{"formula": "tetragonal ordered Hf₀.₅Zr₀.₅N", "sg": "I4₁/amd, no. 141", "xc": "SevenNet-0 (machine-learned potential)", "lowest optical phonon at the zone centre (negative if imaginary) [cm⁻¹]": -32.45}
{"formula": "trigonal PtSe₄Ti", "sg": "P3̄m1, no. 164", "xc": "r2SCAN+D3(BJ)", "lowest optical phonon at the zone centre (negative if imaginary) [cm⁻¹]": 29.73}
{"formula": "cubic AuNaTe", "sg": "F4̄3m, no. 216", "xc": "PET-MAD-S 1.6 (machine-learned potential)", "lowest optical phonon at the zone centre (negative if imaginary) [cm⁻¹]": 50.45}
{"formula": "orthorhombic Ni₅Ti", "sg": "Cmmm, no. 65", "xc": "MEAM (force field)", "lowest optical phonon at the zone centre (negative if imaginary) [cm⁻¹]": 150.8}
{"formula": "trigonal Nb₂S₂Se₄Sn", "sg": "P3m1, no. 156", "xc": "rVV10", "lowest optical phonon at the zone centre (negative if imaginary) [cm⁻¹]": 22.87}
{"formula": "LaSe2", "sg": "Immm", "case": "+0.75% biaxial strain in the (010) plane", "xc": "r²SCAN", "lowest optical phonon at the zone centre (negative if imaginary) [cm⁻¹]": -27.71, "mean electronic relative permittivity": 6.490, "long-wavelength refractive index (mean over directions)": 2.548}
{"formula": "rhombohedral HSe₂Y", "sg": "R3m, no. 160", "xc": "PET-OMat-S (machine-learned potential)", "lowest optical phonon at the zone centre (negative if imaginary) [cm⁻¹]": -1086}
{"formula": "PF3", "sg": "Ama2", "case": "at 1 GPa", "xc": "rVV10", "lowest optical phonon at the zone centre (negative if imaginary) [cm⁻¹]": 62.18}
{"formula": "Al3BAs3Sb", "sg": "P3m1", "case": "on the lattice of Al3BP3Sb", "xc": "r²SCAN", "lowest optical phonon at the zone centre (negative if imaginary) [cm⁻¹]": 35.23}
{"formula": "Mn3Rh", "sg": "Pm-3m", "case": "+2.25% biaxial strain in the (001) plane", "xc": "PBEsol", "remark": "doubtful", "lowest optical phonon at the zone centre (negative if imaginary) [cm⁻¹]": 164.4}
{"formula": "rhombohedral AlGa₄N₄P", "sg": "R3m, no. 160", "xc": "PET-OMAD-S (machine-learned potential)", "lowest optical phonon at the zone centre (negative if imaginary) [cm⁻¹]": 71.29}
{"formula": "D022 NbPd₃", "sg": "I4/mmm, no. 139", "case": "+3.6% shear strain between [110] and [001]", "xc": "HSE06", "lowest optical phonon at the zone centre (negative if imaginary) [cm⁻¹]": 135.6}
{"formula": "tetragonal Al₃Ru₄W", "sg": "I4/mmm, no. 139", "case": "-2.25% uniaxial strain along [100], other dimensions held", "xc": "r²SCAN", "lowest optical phonon at the zone centre (negative if imaginary) [cm⁻¹]": 144.3}
{"formula": "4H-SiC", "sg": "P63mc", "experimental value": "thermal conductivity = 4.9 W/(cm K) (4H, very high purity, lightly n-type), thermal conductivity = 471 W/(m K) (4H, single crystal, in the basal plane, 300 K, semi-insulating), thermal conductivity = 345 W/(m K) (4H, single crystal, along c, 300 K, semi-insulating)", "xc": "r²SCAN", "lowest optical phonon at the zone centre (negative if imaginary) [cm⁻¹]": 200.3, "mean lattice thermal conductivity at 300 K [W/(m K)]": 403.4, "lattice thermal conductivity across the c axis at 300 K [W/(m K)]": 433.3, "lattice thermal conductivity along the c axis at 300 K [W/(m K)]": 343.5, "mean lattice thermal conductivity at 300 K with a single isotope of each element [W/(m K)]": 455.3}
{"formula": "ZrTe2", "sg": "R-3m", "xc": "r2SCAN+D3(BJ)", "lowest optical phonon at the zone centre (negative if imaginary) [cm⁻¹]": 102.0}
{"formula": "BaMgPd2", "sg": "R-3m", "xc": "HSE06", "lowest optical phonon at the zone centre (negative if imaginary) [cm⁻¹]": 57.31}